First-principles data

According to r2SCAN, nickel iron telluride (Ni5Fe4Te4) (No. 87) has a formation enthalpy of 0.06 eV atom⁻¹.